First-principles data

crystal & space group & system & method & total magnetic moment per atom [Bohr magnetons per atom] \\
\hline
TaNi$_7$ & I4/mmm, #139 & in the TaPd$_7$ lattice & PBEsol+SOC & 0.15 \\
ScMnCu$_2$ & P4/mmm, #123 & - & LDA & 0.47 \\